Calculated properties

crystal, space group, system, functional, remark, ΔE_sub [eV]
In₃AlAs₂Sb₂, Pmm2, "silicon replacing arsenic (next to 4 In), 1 out of 8", LDA, doubtful: it includes the strain energy of another functional's geometry, 1.22
4Ha-tantalum diselenide, -, "strontium replacing tantalum (site 3 of 3), 1 out of 16", rVV10, -, 1.33
Mg-Ga compound Mg₂Ga, P31c, "indium replacing gallium (site 1 of 2), 1 out of 18", OFR2, "doubtful: the cells may differ in a second way, such as a distortion that only some of them made, so their differences needn't come from the stated change", 0.41
La₈AsTe₄S₃, R3̄m, "oxygen replacing sulfur, 1 out of 6", HSE06, -, 0.18
chalcopyrite-type CuPN₂, -, "scandium replacing copper, 1 out of 8", HSE06, doubtful: it includes the strain energy of another functional's geometry, 0.88
La2Cu4Ga3Sn, C222, "Zn substituting for Ga (5-fold site), 1 in 9", PET-OMAD-S (machine-learned potential), -, 0.69
Ca-Ag-Zn compound CaAg₂Zn₂, I4/mmm, "indium replacing silver, 1 out of 10", PET-OMAD-S (machine-learned potential), -, -0.18
Hf₂Ir₂Co₂InGa, P4̄m2, "lead replacing indium, 1 out of 4", GGA-PBEsol, -, 1.29
CaTi2O4-type magnesium aluminate, -, "phosphorus replacing magnesium, 1 out of 10", r²SCAN, -, 7.08
nickel tin germanide (Ni₅SnGe), P4/mmm, "antimony replacing germanium, 1 out of 4", PET-MAD-S 1.6 (machine-learned potential), -, 0.72
zinc-blende mercury sulfide, -, "bismuth replacing sulfur, 1 out of 16", r²SCAN+D3(BJ)-ATM, -, 2.01
barium strontium niobium oxide (Ba₃SrNb₂O₉), P3̄m1, "magnesium replacing niobium, 1 out of 4", GGA-PBEsol, doubtful: two programs disagree under PBEsol, 8.04
Ag-Al compound Ag₃Al, C2/m, "lead replacing aluminum, 1 out of 8", LDA, doubtful: it includes the strain energy of another functional's geometry, 1.20
cadmium zinc telluride (Cd₂ZnTe₃), P1, "arsenic replacing tellurium (site 6 of 6), 1 out of 12", r²SCAN, -, 1.48
Pb₅S₂Te₃, C2/m, "selenium replacing tellurium (site 1 of 2), 1 out of 9", HSE06, doubtful: it includes the strain energy of another functional's geometry, -0.26
La-Au-Ag-Ga compound La₂Au₄AgGa₃, C222, "indium replacing gold (site 2 of 3), 1 out of 12", HSE06, -, 0.19
copper bismuth selenide (Cu₃BiSe₄), I4̄2m, "tin replacing bismuth, 1 out of 4", GGA-PBEsol, -, -0.83
PdSe₂ (palladium diselenide), Pa3̄, "titanium replacing palladium, 1 out of 8", SevenNet-0 (machine-learned potential), -, -2.08
Ge₇Si₃, I4̄m2, "gallium replacing germanium (site 3 of 4), 1 out of 21", PET-MAD-S 1.6 (machine-learned potential), -, -0.19
GeSi₇, R3m, "antimony replacing silicon (site 12 of 14), 1 out of 42", TM, doubtful: it includes the strain energy of another functional's geometry, 1.00
ruthenium zinc antimonide (Ru₉Zn₇Sb₈), Fm3̄m, "tin replacing antimony (4-fold site), 1 out of 8", r²SCAN, -, 0.55
rock-salt lead selenide, -, "nickel replacing lead, 1 out of 16", LDA, doubtful: it includes the strain energy of another functional's geometry, 2.99
barium scandium silver oxide (Ba₂ScAgO₄), P4/mmm, "calcium replacing scandium, 1 out of 4", LDA, doubtful: it includes the strain energy of another functional's geometry, 4.45
Pb₈STe₇, P1̄, "tin replacing lead (site 2 of 4), 1 out of 16", BLYP, doubtful: it includes the strain energy of another functional's geometry, 0.30